First-principles data

According to PBEsol, SrZnC2O6 in R-3 has a C13 of 65.46 GPa, a C33 of 98.75 GPa, a C44 of 30.94 GPa and a ν (Hill average) of 0.349.
At the r2SCAN level, Ti3Pd2PtIn3 in P-62m shows a C13 of 102.2 GPa, a C33 of 158.7 GPa, a C44 of 56.26 GPa, a largest atomic spin magnetic moment of 0.613 μB, a ν (Hill average) of 0.329 and a polycrystalline longitudinal elastic wave velocity v_l of 4.681 km/s.
At the PBEsol level, Co2NiAl3 in P3m1 shows a C13 of 86.44 GPa, a C33 of 305.5 GPa, a C44 of 55.11 GPa, a largest atomic spin magnetic moment of 1.290 μB, a ν (Hill average) of 0.309 and a polycrystalline longitudinal elastic wave velocity v_l of 6.344 km/s.
At the PBEsol level, YCuS2 in P3m1 shows a C13 of 52.59 GPa, a C33 of 156.7 GPa, a C44 of 26.30 GPa, a ν (Hill average) of 0.308, a polycrystalline longitudinal elastic wave velocity v_l of 5.415 km/s and a v_t (polycrystal) of 2.851 km/s.
At the PBEsol level, VPd in P4/mmm shows a C13 of 154.3 GPa, a C33 of 358.4 GPa, a C44 of 137.9 GPa, a ν (Hill average) of 0.291, a polycrystalline longitudinal elastic wave velocity v_l of 6.178 km/s and a v_t (polycrystal) of 3.354 km/s.
According to PBEsol, ZrCo4P2 in P4_2/mnm has a C13 of 170.5 GPa, a C33 of 403.7 GPa, a C44 of 128.9 GPa, a largest atomic spin magnetic moment of 0.250 μB, a ν (Hill average) of 0.295 and a polycrystalline longitudinal elastic wave velocity v_l of 7.062 km/s.
At the PBEsol level, ScRhAu2 in I-4m2 shows a C13 of 142.2 GPa, a C33 of 237.4 GPa, a C44 of 84.06 GPa, a ν (Hill average) of 0.332, a polycrystalline longitudinal elastic wave velocity v_l of 4.324 km/s and a v_t (polycrystal) of 2.169 km/s.
According to r2SCAN, Gd7RuI12 in R-3 (remark: doubtful: the cell isn't fully relaxed) has a C13 of 9.86 GPa, a C33 of 31.58 GPa, a C44 of 7.15 GPa, a largest atomic spin magnetic moment of 7.317 μB and a ν (Hill average) of 0.278.
According to PBEsol, Sc6RuCo in I4/mmm has a C13 of 61.10 GPa, a C33 of 78.01 GPa, a C44 of 39.16 GPa, a largest atomic spin magnetic moment of 0.258 μB, a ν (Hill average) of 0.329 and a polycrystalline longitudinal elastic wave velocity v_l of 5.004 km/s.
At the PBEsol level, NbRuCu in I4mm shows a C13 of 158.6 GPa, a C33 of 363.9 GPa, a C44 of 79.44 GPa and a ν (Hill average) of 0.374.
At the LDA level, Ca2TeCl2 in P-3m1 shows a C13 of 39.31 GPa, a C33 of 55.95 GPa, a C44 of 34.98 GPa, a ν (Hill average) of 0.307, a polycrystalline longitudinal elastic wave velocity v_l of 4.549 km/s and a v_t (polycrystal) of 2.400 km/s.
According to PBEsol, Rb2GeBr2I2 in I4/mmm has a C13 of 5.97 GPa, a C33 of 28.64 GPa, a C44 of 2.73 GPa, a ν (Hill average) of 0.316, a polycrystalline longitudinal elastic wave velocity v_l of 2.507 km/s and a v_t (polycrystal) of 1.302 km/s.
According to PBEsol, Ti2WRh in P4/mmm has a C13 of 145.2 GPa, a C33 of 328.5 GPa, a C44 of 88.63 GPa, a ν (Hill average) of 0.334, a polycrystalline longitudinal elastic wave velocity v_l of 5.438 km/s and a v_t (polycrystal) of 2.713 km/s.
According to PBEsol, TiPt2Al in P4/mmm has a C13 of 187.8 GPa, a C33 of 282.7 GPa, a C44 of 117.1 GPa, a ν (Hill average) of 0.338, a polycrystalline longitudinal elastic wave velocity v_l of 4.856 km/s and a v_t (polycrystal) of 2.401 km/s.
According to PBEsol, CaFeNiAs2 in I-4m2 (remark: not the ground state) has a C13 of 64.34 GPa, a C33 of 116.1 GPa, a C44 of 56.08 GPa, a largest atomic spin magnetic moment of 1.432 μB, a ν (Hill average) of 0.263 and a polycrystalline longitudinal elastic wave velocity v_l of 5.017 km/s.
At the LDA level, NbS2H in R3m shows a C13 of 12.20 GPa, a C33 of 52.07 GPa, a C44 of 19.49 GPa and a ν (Hill average) of 0.225.